Computed values

[PET-OMAD-S (machine-learned potential)] Sc3Y2N5 [I4/mmm, #139] (remark: without LO-TO splitting): highest Γ-point phonon frequency = 644 cm^-1
[HSE06] Ca2NF [P-3m1, #164]: calculated energy band gap = 2.55 eV
[PBE] ordered Mg0.5Hg0.5O5 [C2/m, #12]: V/N = 12.1 Å³/atom
[r²SCAN] Y2TaNbO8 [C2, #5], +1.5% uniaxial strain along [010]: calculated energy band gap = 4.13 eV
[PBE] ordered Rb0.5K0.5Cl [P4/mmm, #123], -1.6% uniaxial strain along [001]: min. optical phonon freq. at Γ (imag. as negative) = 29.35 cm^-1, orientationally averaged electronic relative permittivity ε_r,∞ = 2.587, orientationally averaged refractive index in the long-wavelength limit = 1.609, extraordinary minus ordinary refractive index = -0.003
[HSEsol] 3C-BaRuO3, at 6 GPa: highest spin moment of any atom = 1.084 μB
[r²SCAN] Sc2Os2O7 [Fd-3m, #227]: electronic density of states near the Fermi level (within about 0.4 eV) = 0.217 states/eV per atom, spin polarization P close to the Fermi level = -95.33 %, highest spin moment of any atom = 1.661 μB
[PBE] Be2Ge [Fm-3m], +2.25% biaxial strain in the (110) plane: electronic density of states near the Fermi level (within about 0.2 eV) = 0.110 states/eV per atom, E_strained − E_unstrained = 8.158 meV/atom, mean in-plane stress σ_∥ (positive = tensile) = 4.417 GPa